First-principles data

natrochalcite (NaCu2H3S2O10); r²SCAN; largest atomic moment: 0.71 μB; magnetisation: 0.00 T; lead of parallel spins over the best other order: -1 meV per magnetic atom
tetragonal thorium tin selenide (ThSn2Se4) [I-42d]; r²SCAN+rVV10; volume: 26.1 Å³ per atom
cubic CsNa2Bi intermetallic [Fm-3m]; HSE06; theoretical least direct gap: 0.65 eV
alpha-quartz-type FePO4 [P3_121]; r²SCAN+U; net moment: 0.00 μB per atom